Calculated properties

Calculations on a neutral sulfur vacancy (V<sub>S</sub>) in InGaSSe (#187) (periodic cell with 32 atoms) with LDA yield a theoretical largest energy gap near the Fermi level of 0.330 eV and a theoretical highest occupied to lowest unoccupied eigenvalue gap of 0.330 eV.